formula & space group & theory & bulk elastic modulus [GPa] \\
\hline
trigonal Nb$_{3}$WCr$_{8}$ & P3m1, No. 156 & r²SCAN & 201 \\
hexagonal Dy$_{3}$Ni$_{13}$B$_{2}$ & P6/mmm, No. 191 & r²SCAN & 172 \\
monoclinic Ba$_{2}$MgIn$_{2}$P$_{4}$ & C2/m, No. 12 & r2SCAN+rVV10 & 51 \\
hexagonal YAgSn & P$\bar{6}$2m, No. 189 & r²SCAN & 78 \\